DFT results

r²SCAN+U gives V2P3O10 [P21/m] a magnetic moment per atom of 0.00 μB per atom.
r²SCAN+rVV10 predicts that α-Zr [P63/mmc] has a crystal density of 6.51 g/cm³, a signed distance to the hull of all other phases (positive above) of 15 meV/atom, a cohesive energy Ec of 5.97 eV atom⁻¹ and a N(EF) of 0.76 per eV per atom. Experiment gives Zr (P63/mmc) a density of 6.51 g/cm³ (hexagonal, 298 K) and a cohesive energy of 6.25 eV per atom (hexagonal).
r²SCAN gives MoW8 [I4/mmm] a mean atomic volume of 15.8 Å^3/atom.
r²SCAN+rVV10 predicts that CaTl4Cl6 [R-3c] has a mean atomic volume of 29.8 Å^3/atom.